crystal; case; method; remark; average centre of mass of the K-edge X-ray absorption spectra of the 4 oxygen atoms bound to 1 In and 2 Ga, taken between 528 and 548 eV with 1 eV broadening on an energy axis calibrated to the measured ZnO peak [eV]; center of gravity of the O K-edge absorption from 528 to 548 eV (mean of the 7 sites coordinated to 1 In, 1 Ga and 1 Zn, with 1 eV broadening, energy scale calibrated to the measured ZnO peak) [eV]; center of gravity of the O K-edge absorption from 528 to 548 eV (mean of the 5 sites coordinated to 1 In, 1 Ga and 2 Zn, with 1 eV broadening, energy scale calibrated to the measured ZnO peak) [eV]; average centre of mass of the K-edge X-ray absorption spectra of the 4 oxygen atoms bound to 1 In and 3 Zn, taken between 528 and 548 eV with 1 eV broadening on an energy axis calibrated to the measured ZnO peak [eV]; avg. O K-edge XAS ΔE_onset (64 sites, ref. same atom without defect) [eV]; O K-edge absorption onset shift relative to the same atom without the defect, minimum over 64 sites [eV]
InGaZnO4 in the amorphous phase; O atom (of those within 4 Å) whose 1s level changes most at an O vacancy (charge 0); r2SCAN with half a core hole; "such values missed their lab check; a learned potential made the glass; some sites may ionize in a larger cell; some sites include a lasting rearrangement of the glass"; 538.88; 538.62; 538.68; 538.40; -0.32; -1.43